With r2SCAN+rVV10, we obtain for a surface Ga atom (bonded to 3 O, and to O of the adsorbate; 1.1 Å below the adsorbate-free surface's top heavy atom) beside the adsorbed product of the step O-AlMe(OiPr)* + H2O → O-Al(OH)(OiPr)* + CH4 (earlier: AlMe2(OiPr) monomer binds at O-H and loses Me as CH4) on amorphous InGaZnO₄ bearing 6.9 OH groups per square nanometer (coverage 0.86 × 10¹⁴ cm⁻²) (remark: one small patch, and a learned potential made the glass; the surface is metastable, as it has a lower form; the product may have lower forms) a shortest bond length Ga-O of 1.82 Å, a longest bond length Ga-O of 1.88 Å and a bond length Ga-O (to the adsorbate) of 1.93 Å.